With PET-OMat-S (machine-learned potential), we obtain for Li2CdSiTe4 (I-42m) (-2.25% uniaxial strain along [001], other dimensions held) a strain-induced change in total energy of 1.905 meV/atom and a uniaxial normal stress (compression negative) of -0.875 GPa.

Calculations on 2H-CuAlO2 (P63/mmc) (+2.4% uniaxial strain along [11-20]) with r2SCAN meta-GGA yield a strain-induced change in total energy of 4.746 meV/atom and a uniaxial normal stress (compression negative) of 6.523 GPa.

With SevenNet-0 (machine-learned potential), we obtain for YScO4 (Cm) (+1% (001) biaxial strain, out-of-plane dimension fixed) a strain-induced change in total energy of 2.289 meV/atom and an average of the two in-plane principal stresses (tension taken as positive) of 2.964 GPa.

Calculations on Mn3P (I-4) ([001] axis strained uniaxially by +1.6%) with r2SCAN meta-GGA (remark: doubtful) yield a strain-induced change in total energy of 2.053 meV/atom and a uniaxial normal stress (compression negative) of 3.100 GPa.

Calculations on W4ReMo3Sn4 (Amm2) (under biaxial strain of +1.5% in the (100) plane) with PET-MAD-S 1.6 (machine-learned potential) yield a strain-induced change in total energy of 5.416 meV/atom and an average of the two in-plane principal stresses (tension taken as positive) of 3.023 GPa.

With EAM (force field), we obtain for Ti2W10Al3Cu (Fmm2) (+4.5% (001) biaxial strain, out-of-plane dimension fixed) a strain-induced change in total energy of 118.6 meV/atom and an average of the two in-plane principal stresses (tension taken as positive) of 23.56 GPa.

With EAM (force field), we obtain for FeCo3Ni3 (P63/m) (-3.6% biaxial strain in the (0001) plane) a strain-induced change in total energy of 37.78 meV/atom and an average of the two in-plane principal stresses (tension taken as positive) of -16.64 GPa.

With GGA-PBEsol, we obtain for Hg2MgSTe2 (I-4m2) (under biaxial strain of +0.5% in the (110) plane) a strain-induced change in total energy of 0.169 meV/atom and an average of the two in-plane principal stresses (tension taken as positive) of 0.183 GPa.

With MACE-MPA-0 (machine-learned potential), we obtain for Ni7GaAs2 (I4/mmm) (+2% biaxial strain in the (001) plane, other dimensions held) a strain-induced change in total energy of 10.27 meV/atom and an average of the two in-plane principal stresses (tension taken as positive) of 6.163 GPa.

With SevenNet-l3i5 (machine-learned potential), we obtain for HfTiMo2O10 (P-1) (+2.4% uniaxial strain along [001]) a strain-induced change in total energy of 5.907 meV/atom and a uniaxial normal stress (compression negative) of 4.794 GPa.

With GGA-PBEsol, we obtain for HfOSe (P4/nmm) (under biaxial strain of -2.25% in the (110) plane) a strain-induced change in total energy of 15.97 meV/atom and an average of the two in-plane principal stresses (tension taken as positive) of -8.197 GPa.

Calculations on TiAlO3 (Pnma) (+1.5% uniaxial strain along [010]) with SevenNet-0 (machine-learned potential) yield a strain-induced change in total energy of 0.854 meV/atom and a uniaxial normal stress (compression negative) of 1.951 GPa.

With rigid-ion Morse (force field), we obtain for BaSrTi2O6 (P4mm) (+0.8% biaxial strain in the (001) plane) (remark: doubtful) a strain-induced change in total energy of 1.136 meV/atom and an average of the two in-plane principal stresses (tension taken as positive) of 1.798 GPa.

With rev-vdW-DF2, we obtain for C5N4 (R3c) (shear strain of +2.25% between the [1-100] and [11-20] directions) a strain-induced change in total energy of 0.202 meV/atom and a shear stress of 0.208 GPa.

With GGA-PBEsol, we obtain for zinc tungstate (P2/c) (under biaxial strain of +2% in the (010) plane) a strain-induced change in total energy of 6.417 meV/atom and an average of the two in-plane principal stresses (tension taken as positive) of 4.863 GPa.

With GGA-PBEsol, we obtain for Ba2TlNbO6 (R-3) ([0001] axis strained uniaxially by +0.8%) a strain-induced change in total energy of 0.439 meV/atom and a uniaxial normal stress (compression negative) of 1.186 GPa.

With EAM (force field), we obtain for TaMo3 (Immm) (+1% uniaxial strain along [001]) a strain-induced change in total energy of 1.388 meV/atom and a uniaxial normal stress (compression negative) of 2.769 GPa.

Calculations on Li2TlAsS4 (I-42m) (+1.5% (100) biaxial strain, out-of-plane dimension fixed) with PET-OMat-S (machine-learned potential) yield a strain-induced change in total energy of 1.874 meV/atom and an average of the two in-plane principal stresses (tension taken as positive) of 0.817 GPa.

With GAM, we obtain for In3Al2N2P3 (R3m) (under biaxial strain of -3% in the (0001) plane) a strain-induced change in total energy of 21.51 meV/atom and an average of the two in-plane principal stresses (tension taken as positive) of -5.995 GPa.

Calculations on La5P4Sb (C2/m) (under biaxial strain of -1% in the (001) plane) with PET-OMat-S (machine-learned potential) yield a strain-induced change in total energy of 2.338 meV/atom and an average of the two in-plane principal stresses (tension taken as positive) of -1.284 GPa.

With PET-OMAD-S (machine-learned potential), we obtain for tantalum diarsenide (C2/m) ([010] axis strained uniaxially by -3%) a strain-induced change in total energy of 7.442 meV/atom and a uniaxial normal stress (compression negative) of -4.551 GPa.

Calculations on lithium azide (R-3m) (shear strain of +3.38% between the [0001] and [1-100] directions) with GGA-PBEsol yield a strain-induced change in total energy of -0.549 meV/atom and a shear stress of -0.397 GPa.

Calculations on BAl6P2As5 (Imm2) (under biaxial strain of +0.5% in the (001) plane) with PET-MAD-S 1.6+D3(BJ) (machine-learned potential) yield a strain-induced change in total energy of 0.417 meV/atom and an average of the two in-plane principal stresses (tension taken as positive) of 0.639 GPa.

Calculations on Y3ScO6 (R-3) (under biaxial strain of +1.5% in the (10-10) plane) with r2SCAN meta-GGA yield a strain-induced change in total energy of 4.918 meV/atom and an average of the two in-plane principal stresses (tension taken as positive) of 3.898 GPa.

Calculations on monoclinic cadmium metasilicate ([010] axis strained uniaxially by -1%) with GGA-PBEsol yield a strain-induced change in total energy of 0.643 meV/atom and a uniaxial normal stress (compression negative) of -1.609 GPa.

With MACE-MPA-0 (machine-learned potential), we obtain for Ir2Bi5O12 (C2/m) (shear strain of +1.5% between the [001] and [010] directions) a strain-induced change in total energy of 0.359 meV/atom and a shear stress of 0.510 GPa.

With PET-OMAD-S (machine-learned potential), we obtain for Ga3Al2P4Sb (Imm2) (+4.5% (001) biaxial strain, out-of-plane dimension fixed) a strain-induced change in total energy of 40.36 meV/atom and an average of the two in-plane principal stresses (tension taken as positive) of 5.997 GPa.

Calculations on Ni3Co (P63/mmc) (+2.4% (0001) biaxial strain, out-of-plane dimension fixed) with EAM (force field) yield a strain-induced change in total energy of 15.98 meV/atom and an average of the two in-plane principal stresses (tension taken as positive) of 8.959 GPa.

With r2SCAN+D3(BJ)-ATM+SOC, we obtain for niobium arsenide (I41md) (shear strain of +2.25% between the [100] and [001] directions) a strain-induced change in total energy of 2.241 meV/atom and a shear stress of 1.920 GPa.

Calculations on Mg2SnSe4 (Fd-3m) (under biaxial strain of +1.6% in the (001) plane) with PET-OMAD-S+D3(BJ) (machine-learned potential) yield a strain-induced change in total energy of 2.351 meV/atom and an average of the two in-plane principal stresses (tension taken as positive) of 1.065 GPa.

With SevenNet-0+D3(BJ) (machine-learned potential), we obtain for Cd5OTe4 (I-4m2) (-1.2% uniaxial strain along [001]) (remark: doubtful: it relaxed to a cell whose proportions differ from the given one's by over 8%) a strain-induced change in total energy of 0.221 meV/atom and a uniaxial normal stress (compression negative) of -0.196 GPa.

With CHGNet 0.3.0 (machine-learned potential), we obtain for SrCuSeF (P4/nmm) (under biaxial strain of -0.75% in the (001) plane) a strain-induced change in total energy of 0.410 meV/atom and an average of the two in-plane principal stresses (tension taken as positive) of -0.472 GPa.